Calculated properties

formula	system	functional	remark	result
zinc oxide	Ni$_\text{Zn}$ defect, charge 0, spin 1, about Cs symmetry, nucleus: O with 4 Zn at 1.97 to 1.98 Å, 4.97 Å from the atom with the most spin, mean of 2 alike	DD-PBE0 on HSE06 geometries	-	isotropic part of the ¹⁷O hyperfine tensor -0.60 MHz; uniaxial hyperfine constant b of the oxygen-17 nucleus (A∥ = a + 2b) -0.21 MHz; ¹⁷O NQCC -0.12 MHz; Voronoi spin population of the atom 0.002 electrons
V_GaH_2 complex near the Al$_{2}$SiO$_{5}$/GaN(0001) interface	3.5 Å deep in GaN, interface 1, Ga-face (0001) GaN/Al$_{2}$SiO$_{5}$	HISS	one site in one model; a metastable level in HSE06; the same calculation in HSE06 missed its lab check	(0/-1) charge transition level above the VBM of GaN 1.76 eV
AlH(EtCp) adsorbed on Al/Ru-terminated RuAl(110)	-	optB88-vdW//rev-vdW-DF2	the same calculation in rev-vdW-DF2 missed its lab check; an adsorbate's ring lies on the surface, and has nearly left its metal; some starts fell apart, so it may be short-lived	energy of formation from Al(s), CH$_{4}$(g) and H$_{2}$(g) 4.05 eV
hydroxylated monoclinic HfO$_{2}$ (001) facet with 7.6 μ-OH groups per nm²	surface Hf atom (bonded to 6 O, and to Cl of the adsorbate; 1.1 Å below the adsorbate-free surface's top heavy atom; one of 2 alike) beside intact adsorbed HfCl4, adsorbed at an areal density of 0.95/nm²	r2SCAN ΔSCF on r2SCAN+rVV10 geometries	its lab check passed, but had no case like this; partly dissociated, with a bond stretched by over 18%; its calibration, in a metal, may not carry over; less sure for a transition metal in a compound	Hf 4f7/2 core-level binding energy (CLBE, from the surface's pre-adsorption vacuum level, aligned to one measured peak) 21.34 eV